ZrGaAl2 (P4/mmm, no. 123), Hf-on-Zr substitution, 1/8 substitution / DFT-HSE06 (remark: doubtful: it includes the strain energy of another functional's geometry) / energy of substitution 0.45 eV
La2Au4GaSi3 (P-4m2, no. 115), Pb-on-Si substitution (4-fold site), 1/12 substitution / DFT-r2SCAN / a 4.387 Å / unit-cell parameter c 10.55 Å / average distance from the dopant site to its 4 nearest neighbors 2.821 Å / lattice volume change on a per-atom basis 1.946 %
A15 Nb3Pb (Pm-3n, no. 223) / HSEsol / calculated band gap 0.00 eV; vs experimental value: band gap = 0 eV (A15, a metal, no gap)
Te2As2S (R-3m, no. 166), freestanding sheet, layer number N = 1 / HSE12s / calculated smallest valence-to-conduction band gap at the same k-point 1.432 eV / hole conductivity effective mass (directional harmonic mean) 0.352 m0